amorphous Ga-Zn oxide (Ga:Zn = 1:5), O atom (bonded to 1 Ga and 3 Zn; 2.98 Å from the defect) at an O vacancy holding one H (charge -1; as H on metal; the missing O was bonded to 4 Zn; nearest metals Zn at 1.4 Å, Zn at 1.6 Å, Zn at 1.8 Å, Zn at 2.2 Å and Zn at 3.6 Å)
functional: HSE06 on r2SCAN geometries
remark: such values missed their lab check; a learned potential made the glass; metals trap two of the electrons, and in HSE06 such forms are almost never as stable as charge +1
¹⁷O quadrupole coupling constant (C_Q): -3.49 MHz

clean Si(001) 2×1 surface, four-dimer cell, reaction Si2H6(g) → SiH3* + SiH3* (dissociative adsorption; the two halves go to facing atoms of two dimer rows) at whichever two nearby dimer atoms give the lowest path (bare Si and bare Si), 1.18 nm² supercell
functional: HSE06-D3(BJ)//r2SCAN+rVV10
remark: not checked against measurements; a state with two lone dangling bonds may have a lower, spin-polarized form; its electronic state is in doubt
reaction energy relative to the separated reactants: -2.38 eV

interstitial O in amorphous In-Ga-Zn oxide (In:Ga:Zn = 2:3:1), charge 0, as a peroxide ion, with O bonded to In at 2.10 Å, In at 2.13 Å, and O bonded to Ga at 1.91 Å, In at 2.33 Å
functional: r2SCAN
remark: a learned potential made the glass
d_O–O: 1.458 Å
maximum harmonic wavenumber ν̃_max of the defect atoms, host held fixed: 942 cm⁻¹
⟨q_Bader⟩ of those O atoms: -0.68 e

slab model of the tetragonal HfO₂ (001) surface (P42/nmc, free-standing, 6 cation layers), indexed with a = 3.6 Å, b = 3.6 Å, c = 5.2 Å, clean slab biaxially strained by -3%
functional: PBEsol on r2SCAN+rVV10 geometries
remark: not checked against measurements
surface energy γ (mean of both faces, relative to the equally strained crystal): 1.34 J/m²
formation energy from unstrained monoclinic (P21/c) bulk: 586.5 meV per cation
parent-crystal energy at the film's strain, referenced to the bulk monoclinic P21/c phase at zero strain: 253.1 meV per cation
absolute electrostatic potential energy difference between the vacuum regions on either side of the slab: 0.00 eV

loss of CO from W(CO)(NH₃) to give W(NH₃) in the gas phase
functional: CCSD(T)//ωB97X-D3(BJ)
remark: not checked against measurements
0 K bond dissociation energy: 1.38 eV

a Ga dangling bond (backed by three N) near the interface of Al2O3 on Al0.25Ga0.75N(0001), 0.8 Å into the Al0.25Ga0.75N from interface 1, the Ga face, (0001), of Al0.25Ga0.75N against Al2O3
functional: HISS
remark: one site in one model; the same calculation in HSE06 failed its lab check on Si and SiC
effective electron correlation energy, U_eff, of the defect in charge state 0: 0.51 eV

single Zn atom on freestanding 1H-TaS₂ monolayer with one S vacancy in the top S layer, deposited from above, final relaxed position
functional: rev-vdW-DF2
remark: the same calculation in r2SCAN+rVV10 missed its lab check
z coordinate relative to the sheet's mid-plane: 1.91 Å

C_N in the TiN(001)/m-HfO₂(010)/TiN(001) stack, outermost electrode layer at interface 1, site coordinated by 5 Ti, 9.4×10¹³ cm⁻²
functional: PBEsol
remark: one site in one model; not checked against measurements
defect formation energy (DFE) at the electrode's EF, w.r.t. C(graphite) and molecular N₂: 2.22 eV

dissociation of adsorbed BH₃ into adsorbed BH₂ and H on Mo(111)
functional: r2SCAN+rVV10//rev-vdW-DF2
remark: the same calculation in rev-vdW-DF2 missed its lab check
Ea from the adsorbed reactant: 0.26 eV
apparent activation barrier, referenced to the gas-phase reactant: -2.84 eV

the gas-phase dissociative ionization e⁻ + pyrrolidine → C4H8N (SMILES [CH]1CCCN1) + H⁺ + 2 e⁻
functional: PBE0-D3(BJ)//ωB97X-D3(BJ)
minimum energy thermochemically required for the reaction at 0 K: 17.26 eV

cubic BN, Si(N) defect, charge state -1
functional: HSE06 (partly with r2SCAN force constants) + T-matrix
remark: not checked against measurements; the defect's scattering is probably a little low; a weak resonance can come from the cell's size
resonant frequency of phonon–defect scattering: 12 THz

gaseous Y(SiH3)Cl2
functional: PBE0-D3(BJ)
Y-Si bond length (central atom to ligand): 2.892 Å
Y-Cl bond length (central atom to ligand): 2.427 Å
IAO partial charge of the central Y atom: 1.28 e
net atomic charge of the central yttrium atom by Bader partitioning: 2.05 e

the gas-phase dissociative ionization e⁻ + Ru(allyl)Cl(CO)2 → Ru(allyl)Cl(CO)⁺ + CO + 2 e⁻
functional: PBE0-D3(BJ)//ωB97X-D3(BJ)
remark: not checked against measurements
minimum energy thermochemically required for the reaction at 0 K: 9.45 eV

gaseous Hf(OMe)3(AsH3), name: (arsine)trimethoxohafnium
functional: ωB97M-V//ωB97X-D3(BJ)
remark: not checked against measurements
adiabatic ionisation energy: 4.50 eV

SiICH₂CHCH₂(a) → SiCH₂CHCH₂(a) + I(a) on the Si-terminated (111) face of CoSi₂
functional: optB88-vdW//rev-vdW-DF2
remark: not checked against measurements
energy of reaction with all species adsorbed separately: -0.16 eV

In-Ga-Zn oxide (amorphous, 1:3:6 metal atomic ratio), Zn atom (bonded to 4 O; 2.54 Å from the defect) at an O vacancy (charge +2; the missing O was bonded to 4 Zn; nearest metals Zn at 2.2 Å, Zn at 2.3 Å, Zn at 2.5 Å, Zn at 2.6 Å and Zn at 2.7 Å)
functional: HSE06 on r2SCAN geometries
remark: such values missed their lab check; a learned potential made the glass
C_Q (e²qQ/h) of ⁶⁷Zn: 32.1 MHz

hydroxylated m-ZrO₂(1̄11) with 4.5 bridging OH/nm², reaction C5H7O2* + H2 → Hacac + H* at a full inhibitor layer of acetylacetone (enol) (bound by Hacac + OH* → C5H7O2* + H2O; 3.0 per nm²), 1.33 nm² slab cell, gas phase at 10 Pa
functional: transition-state theory on HSE06-D3(BJ)//r2SCAN+rVV10
remark: r2SCAN+rVV10 missed its lab check on layers' densities and losses; the loss may only thin the layer
log10 of the net rate per site in s⁻¹ at 150 °C, for this reaction in the absence of competing ones: -23.9
log10 of the net rate per site in s⁻¹ at 250 °C, for this reaction in the absence of competing ones: -18.7
log10 of the net rate per site in s⁻¹ at 350 °C, for this reaction in the absence of competing ones: -15.2
log10 of the net rate per site in s⁻¹ at 450 °C, for this reaction in the absence of competing ones: -12.7

C15 Be₂Nb, geometry optimized at the r²SCAN level
functional: r2SCAN + spin-orbit coupling
ρλ at constant λ: 19.2 ×10⁻¹⁶ Ω m²

fragmentation of surface-bound SiO into adsorbed O and Si atoms on the Ni-terminated (100) facet of δ-Ni₂Si (Miller indices for b < a < c)
functional: r2SCAN+rVV10//rev-vdW-DF2
remark: not checked against measurements; the surface itself rearranges
energy of reaction with all species adsorbed separately: 0.26 eV

system of two uncharged Nb atoms in free space, lowest state identified, spin-unrestricted SCF
functional: scalar-relativistic Hartree-Fock
remark: unlike r2SCAN's
number of unpaired electrons (nα − nβ) at r = 0.4 Å: 0.00
number of unpaired electrons (nα − nβ) at r = 0.6 Å: 2
number of unpaired electrons (nα − nβ) at r = 1.5 Å: 2
number of unpaired electrons (nα − nβ) at r = 1.6 Å: 2
number of unpaired electrons (nα − nβ) at r = 1.8 Å: 0.00

In-Ga-Zn oxide (amorphous, 3:1:2 metal atomic ratio), O atom (bonded to 3 In; 3.96 Å from the defect) at interstitial H (charge +1; as a hydroxyl; nearest metals In at 2.6 Å, In at 2.7 Å, Ga at 2.9 Å, In at 3.0 Å and Ga at 3.1 Å)
functional: HSE06 on r2SCAN geometries
remark: such values missed their lab check; a learned potential made the glass
¹⁷O quadrupole coupling constant (C_Q): 5.51 MHz

aluminum nitride (AlN) in P6₃mc, cleavage along the (011̄2) plane, wurtzite structure, a corrugated cut whose sides interlock by 0.61 Å, with N outermost on both sides
functional: r2SCAN
longitudinal elastic constant normal to the plane: 376 GPa

gas-phase reaction Si(CH3)3(NHSi(CH3)3) + cyclo[OSiH2OSiH2] → Si(CH3)3(NHSiH2OSiH2OSi(CH3)3), second reactant: a molecular model of a siloxane ring of two Si; surface modeled: silica
functional: transition-state theory with Eckart tunneling on PBE0-D3(BJ)//ωB97X-D3(BJ)
remark: not checked against measurements
log10 k at 100 °C (high-pressure limit, k in cm³ molecule⁻¹ s⁻¹): -22.4
log10 k at 200 °C (high-pressure limit, k in cm³ molecule⁻¹ s⁻¹): -21.2
log10 k at 300 °C (high-pressure limit, k in cm³ molecule⁻¹ s⁻¹): -20.4
log10 k at 400 °C (high-pressure limit, k in cm³ molecule⁻¹ s⁻¹): -19.8

amorphous In-Ga-O (In:Ga = 2:1) containing one interstitial O₂ molecule, at a site beside a void where it rests at charge 0 as a triplet O2 molecule, with O bonded to Ga at 2.33 Å, and O bonded to In at 2.41 Å, Fermi level at the conduction band minimum, against O2 gas
functional: DD-PBE0
remark: a learned potential made the glass; not checked against measurements, and a related check on crystals missed; without dispersion; one site in one model; includes a lasting rearrangement of the glass
E_form, charge state -2: -0.16 eV

dissociative electron capture by gaseous FeF(CO) to form the FeF⁻ anion and neutral CO
functional: PBE0-D3(BJ)//ωB97X-D3(BJ)
remark: not checked against measurements
minimum energy thermochemically required for the reaction at 0 K: 0.07 eV

amorphous phase of Zn₂SiO₄, reaction Si-O + HF → Si-F + H-O of one molecule with one Si-O bond, at one 1.65 Å bond picked as typical, with the attacked Si bonded to 4 O, and the leaving O to 1 Si and 2 Zn at angles of 117° and 134° to the bond, in the product
functional: r2SCAN+rVV10
remark: a learned potential made the glass; other bonds change too
Bader charge on the attacked Si atom: 3.24 e
partial charge (Bader) on the leaving O: -1.26 e
Bader charge q of the F from the incoming molecule: -0.88 e
Bader effective charge of the H atom that undergoes transfer: 0.63 e

aqueous conversion of [TeO2(OH)]⁻ (trigonal pyramidal, singlet) to [Te(OH)5]⁻ (square pyramidal, singlet), mass-balanced with liquid-phase water
functional: r2SCAN-D4/SMD//B3LYP-D4 with no outer waters
remark: not checked against measurements
standard ΔG at 25 °C: 31.8 kJ mol⁻¹

the reaction SiF2* → SiF* + F* on Ir(211)
functional: harmonic transition-state theory on optB88-vdW//rev-vdW-DF2
remark: the same calculation in rev-vdW-DF2 missed its lab check on barriers
decadic logarithm of the forward rate coefficient in s⁻¹ at 200 °C: 2.6
decadic logarithm of the forward rate coefficient in s⁻¹ at 300 °C: 4.3
decadic logarithm of the forward rate coefficient in s⁻¹ at 400 °C: 5.5
log10 of the reverse rate constant in s⁻¹ at 300 °C, per site at unit coverages: 6.3
log10 of the reaction probability per incident gas molecule at 300 °C: 0.0

Hf(OMe)4 adsorbed on Si0.5Ge0.5(100)-(2×1), with one H on each dimer atom, coverage 0.82 per nm², reacted: its Hf on 1 Ge, 1 of its O on 1 Si, inserted into a surface bond, and in the surface 1 Ge-Si bond opened
functional: ωB97M-V//r2SCAN+rVV10
remark: not checked against measurements; one random arrangement of the alloy; counts from the monomer, though the vapour can be largely dimers; other products may be lower
E_ads for reactive adsorption from the gas phase (negative if exothermic): -0.73 eV

alpha-quartz SiO2 in P3221, Hf on Si's site next to a vacancy of O, charge +1, spin 1/2, about C1 symmetry, nucleus: Hf with 3 O at 1.88 Å, part of the defect, 3.02 Å from the atom with the most spin
functional: DD-PBE0 on HSE06 geometries
remark: this charge is never the stable one
Voronoi spin population of the atom: 0.288 electrons

gaseous BiF3, name: bismuth trifluoride
functional: ωB97M-V//ωB97X-D3(BJ)
Bi 6p contribution to the orbital occupied by the extra electron at the optimized anion geometry: 85 %
F 2p contribution to the orbital occupied by the extra electron at the optimized anion geometry: 14 %
√⟨r²⟩ of the excess-electron orbital at the anion's equilibrium structure: 1.8 Å

In-Ga-Zn oxide (amorphous, 5:1:6 metal atomic ratio), O atom (bonded to 2 In and 1 Zn; 3.66 Å from the defect) at an O vacancy (charge +2; the missing O was bonded to 1 In, 1 Ga and 2 Zn; nearest metals Zn at 2.0 Å, Ga at 2.1 Å, In at 2.3 Å, Zn at 2.8 Å and Zn at 3.0 Å)
functional: r2SCAN
remark: not checked against measurements; a learned potential made the glass; without the cell's charged background, about 0.2 eV higher per unit of positive charge; with the core hole its sign may differ
initial-state O 1s core-level binding energy shift relative to the O average in the defect-free film: 0.10 eV
O 1s binding energy shift without final-state effects, relative to the same atom in the absence of the defect: 0.19 eV